Simulation summary

Task: estimate the r²SCAN result for Sc3VNi12 (P4/mmm, No. 123).
Answer: net spin moment 0.06 Bohr magnetons per atom

Q: What does r²SCAN give for Hf4Mn3Cu (Pmmm)?
A: The net spin moment is 0.71 Bohr magnetons per atom.

Q: What does r²SCAN+U give for Rb2TlCrF6 (Fm-3m, No. 225)?
A: The net spin moment is 0.00 Bohr magnetons per atom.

Q: What does r²SCAN give for Ca2FeRh2 (Immm, No. 71)?
A: The net spin moment is 0.00 Bohr magnetons per atom.